CaAg2Ga (space group Pnma) by r²SCAN → Ag 4d orbital occupancy per atom 9.8, barycentre of the filled part of the Ag 4d band referenced to the Fermi energy -5.22 eV, Ga 4s orbital occupancy per atom 1.5, barycentre of the filled part of the Ga 4s band referenced to the Fermi energy -6.60 eV, Ga 4p orbital occupancy per atom 3.1, barycentre of the filled part of the Ga 4p band referenced to the Fermi energy -2.44 eV
Cr3Rh13 (space group No. 38) by r²SCAN → Cr 3d orbital occupancy per atom 4.9, barycentre of the filled part of the Cr 3d band referenced to the Fermi energy -2.16 eV, Rh 4d orbital occupancy per atom 8.2, barycentre of the filled part of the Rh 4d band referenced to the Fermi energy -3.06 eV
Sr6As3F (space group No. 36) by r2SCAN+rVV10 → As 4s orbital occupancy per atom 1.8, barycentre of the filled part of the As 4s band referenced to the Fermi energy -10.54 eV, As 4p orbital occupancy per atom 4.9, barycentre of the filled part of the As 4p band referenced to the Fermi energy -2.50 eV, F 2p orbital occupancy per atom 5.8, barycentre of the filled part of the F 2p band referenced to the Fermi energy -7.84 eV
C21H14N4 (space group P-1) by r2SCAN+rVV10 → C 2p orbital occupancy per atom 2.7, centroid of the occupied C 2p PDOS (E_VBM = 0) -4.86 eV, H 1s orbital occupancy per atom 0.7, centroid of the occupied H 1s PDOS (E_VBM = 0) -5.33 eV, N 2p orbital occupancy per atom 3.4, centroid of the occupied N 2p PDOS (E_VBM = 0) -3.87 eV
Zr2Ti2Co2In5 (space group No. 10) by r²SCAN → Zr 4d orbital occupancy per atom 3.2, barycentre of the filled part of the Zr 4d band referenced to the Fermi energy -2.29 eV, Ti 3d orbital occupancy per atom 2.9, barycentre of the filled part of the Ti 3d band referenced to the Fermi energy -1.68 eV, Co 3d orbital occupancy per atom 7.8, barycentre of the filled part of the Co 3d band referenced to the Fermi energy -2.32 eV
Ba3Mg2In4 (space group No. 12) by r²SCAN → Ba 5p orbital occupancy per atom 6.0, barycentre of the filled part of the Ba 5p band referenced to the Fermi energy -13.90 eV, In 5s orbital occupancy per atom 1.5, barycentre of the filled part of the In 5s band referenced to the Fermi energy -5.19 eV, In 5p orbital occupancy per atom 3.0, barycentre of the filled part of the In 5p band referenced to the Fermi energy -1.29 eV
LaNiZn (space group No. 62) by r²SCAN → La 5d orbital occupancy per atom 2.7, barycentre of the filled part of the La 5d band referenced to the Fermi energy -2.14 eV, La 4f orbital occupancy per atom 0.2, barycentre of the filled part of the La 4f band referenced to the Fermi energy -1.39 eV, Ni 3d orbital occupancy per atom 8.9, barycentre of the filled part of the Ni 3d band referenced to the Fermi energy -1.74 eV
Ni4Ir3Zn (space group No. 12) by r²SCAN → Ni 3d orbital occupancy per atom 8.8, barycentre of the filled part of the Ni 3d band referenced to the Fermi energy -2.15 eV, Ir 5d orbital occupancy per atom 8.0, barycentre of the filled part of the Ir 5d band referenced to the Fermi energy -3.52 eV, Zn 3d orbital occupancy per atom 10, barycentre of the filled part of the Zn 3d band referenced to the Fermi energy -7.52 eV
CrCoNiRh (space group No. 47) by r²SCAN → Rh 4d orbital occupancy per atom 8.4, barycentre of the filled part of the Rh 4d band referenced to the Fermi energy -3.33 eV
Ba5BiAs2 (space group No. 140) by r2SCAN+rVV10 → Ba 5p orbital occupancy per atom 6.0, barycentre of the filled part of the Ba 5p band referenced to the Fermi energy -14.45 eV, Bi 6s orbital occupancy per atom 1.9, barycentre of the filled part of the Bi 6s band referenced to the Fermi energy -10.43 eV, Bi 6p orbital occupancy per atom 4.9, barycentre of the filled part of the Bi 6p band referenced to the Fermi energy -1.91 eV
TlMnGe2Br8 (space group No. 2) by r2SCAN+U+rVV10 → Tl 6s orbital occupancy per atom 2.0, centroid of the occupied Tl 6s PDOS (E_VBM = 0) -3.78 eV, Tl 6p orbital occupancy per atom 0.7, Mn 3d orbital occupancy per atom 5.2, centroid of the occupied Mn 3d PDOS (E_VBM = 0) -4.25 eV, Ge 4s orbital occupancy per atom 1.9
Ba2AgO2Cl2 (space group No. 139) by r²SCAN → Ag 4d orbital occupancy per atom 9.4, barycentre of the filled part of the Ag 4d band referenced to the Fermi energy -3.84 eV, Ba 5p orbital occupancy per atom 5.9, barycentre of the filled part of the Ba 5p band referenced to the Fermi energy -12.16 eV, O 2p orbital occupancy per atom 5.2, barycentre of the filled part of the O 2p band referenced to the Fermi energy -2.50 eV
LiZnAsO4·H2O (space group No. 33) by r²SCAN → As 4p orbital occupancy per atom 1.2, centroid of the occupied As 4p PDOS (E_VBM = 0) -4.45 eV, O 2p orbital occupancy per atom 5.1, centroid of the occupied O 2p PDOS (E_VBM = 0) -2.41 eV
Rb2LiCrBr6 (space group P-3m1) by r2SCAN+U+rVV10 → Rb 4p orbital occupancy per atom 6.0, centroid of the occupied Rb 4p PDOS (E_VBM = 0) -9.49 eV, Cr 3d orbital occupancy per atom 4.6, centroid of the occupied Cr 3d PDOS (E_VBM = 0) -2.16 eV, Br 4p orbital occupancy per atom 5.6, centroid of the occupied Br 4p PDOS (E_VBM = 0) -1.60 eV
La3Mg7Ga4 (space group C2/m) by r²SCAN → La 5d orbital occupancy per atom 2.5, barycentre of the filled part of the La 5d band referenced to the Fermi energy -1.60 eV, La 4f orbital occupancy per atom 0.1, barycentre of the filled part of the La 4f band referenced to the Fermi energy -1.09 eV, Ga 4s orbital occupancy per atom 1.4, barycentre of the filled part of the Ga 4s band referenced to the Fermi energy -6.16 eV
C2H10Ce2F10N2 (space group C2/c) by r2SCAN+rVV10 → Ce 4f orbital occupancy per atom 0.7, centroid of the occupied Ce 4f PDOS (E_VBM = 0) -1.35 eV, C 2p orbital occupancy per atom 3.0, centroid of the occupied C 2p PDOS (E_VBM = 0) -3.27 eV, F 2p orbital occupancy per atom 5.5, centroid of the occupied F 2p PDOS (E_VBM = 0) -1.27 eV